| Compound | Case | Theory | Remark | Result |
|---|---|---|---|---|
| wurtzite Al₀.₆₇Sc₀.₃₃N(0001) capacitor with shorted TiN(001) electrodes | single-domain ordered alloy film of 8 cation planes, less abundant cation in zigzag chains, atomically sharp contacts to rock-salt TiN strained to the film, first plane at the interface P points away from | r2SCAN+rVV10 | not checked against measurements; the electrode is strained by up to 5.6% | average Bader charge of the cations in cation plane 7 2.22 e; average Bader charge of the cations in cation plane 8 2.14 e |
| anatase (titanium(IV) oxide) | Cu dopant on a Ti site, charge -1, spin 1, about D2d symmetry, nucleus: Cu with 6 O at 1.96 to 1.99 Å, part of the defect and with the most spin | HSE | - | Voronoi spin population of the atom 1.103 electrons; s-orbital spin population in the atom's PAW sphere -0.006 electrons; p-projected spin magnetization within the atom's PAW sphere -0.011 electrons; d contribution to the site's PAW-sphere spin magnetisation 1.123 electrons |
| single copper atom on the (110) face of molybdenum | - | transition-state theory on PBEsol with r2SCAN+rVV10's prefactor | the same calculation in r2SCAN+rVV10 missed its lab check on barriers | adatom hop rate per path along the easy diffusion direction at 25 °C 3.1e+07 s⁻¹; adatom hop rate per path along the easy diffusion direction at 100 °C 2.6e+08 s⁻¹; adatom hop rate per path along the easy diffusion direction at 250 °C 2.8e+09 s⁻¹; adatom hop rate per path along the easy diffusion direction at 400 °C 1.1e+10 s⁻¹ |
| amorphous InGaZnO4 of low density (5.24 g/cm³) | Zn atom (with a share of the trapped electrons; neighbours O at 1.95 and 2.18 Å; H at 1.97 Å; nearest metal In at 2.61 Å; 1.47 Å from the defect) at an O vacancy holding one H (charge -1; as H on metal; the missing O was bonded to 1 In, 1 Ga and 1 Zn; nearest metals Zn at 1.5 Å, Ga at 1.9 Å, In at 2.2 Å, Zn at 2.7 Å and In at 3.1 Å) | LAK on r2SCAN geometries | such values missed their lab check; a learned potential made the glass; metals trap two of the electrons, and in HSE06 such forms are almost never as stable as charge +1 | C_Q(⁶⁷Zn) -29.2 MHz; quadrupolar asymmetry 0.60 |
| amorphous indium gallium oxide with an atomic In:Ga ratio of 1:2 | In atom (bonded to 5 O at 2.03 to 2.29 Å), quenched structure 1, no defects | r2SCAN with semicore states | such values missed their lab check, which had only other elements; a learned potential made the glass | C_Q(¹¹⁵In) 398 MHz |
| hydroxylated monoclinic ZrO₂(1̄11) surface with a bridging OH density of 4.5 nm⁻² | reaction O-Zr(C5H5)(NMe2)2* + O3 → O-Zr(NMe2)2(C5H5O3)* (oxidant's insertion; following O-H* + ZrCp(NMe2)3 → O-Zr(C5H5)(NMe2)2* + HNMe2; the grafted Zr is bonded to two O of the surface), surface cell area 1.33 nm² | RPBE//r2SCAN+rVV10 | not checked against measurements; a higher saddle may lie on the way; an electron probably moves on adsorption; one determinant describes ozone poorly; the surface has already gained unpaired spins | energy barrier measured from the adsorbed state 0.73 eV |
| gas-phase DEA reaction e⁻ + TaH → Ta⁻ + H | - | PBE0-D3(BJ)//ωB97X-D3(BJ) | not checked against measurements; includes a large, rough spin-orbit shift; a ground state's spin is unsure; an atom's spin-orbit lowering may be too small | thermodynamic energy threshold E_thr at 0 K 2.18 eV |
| gas-phase dissociative electron attachment e⁻ + Rh(acac)(chd) → Rh(chd)⁻ + acac | acac: acetylacetonato, chd: 1,3-cyclohexadiene | PBE0-D3(BJ)//ωB97X-D3(BJ) | not checked against measurements | thermodynamic energy threshold E_thr at 0 K 3.99 eV |